Calculated properties

fluorinated wurtzite ZnO(0001), with 5.6 bridging F per nm², surface Zn atom (bonded to 3 O and 2 F; 1.1 Å below the surface's top heavy atom; one of 6 alike) by r2SCAN ΔSCF on r2SCAN+rVV10 geometries (remark: its lab check passed, but had no case like this; the slab has an unscreened polarization field; its calibration, in a metal, may not carry over) → binding energy E<sub>b</sub> of the zinc 2p3/2 level with respect to the vacuum level on a scale anchored to one measured peak 1027.23 eV
clean amorphous InGaZnO<sub>4</sub> surface, surface Zn atom (bonded to 3 O, and to Cl of the adsorbate; 1.6 Å below the adsorbate-free surface's top heavy atom) beside intact adsorbed ZnCl2, surface concentration Γ = 0.86 nm⁻² by PBEsol ΔSCF on r2SCAN+rVV10 geometries (remark: its lab check passed, but had no case like this; one small patch, and a learned potential made the glass; its calibration, in a metal, may not carry over) → zinc 2p3/2 ionisation energy referred to the adsorbate-free surface's vacuum level after calibration against a single measured line 1027.63 eV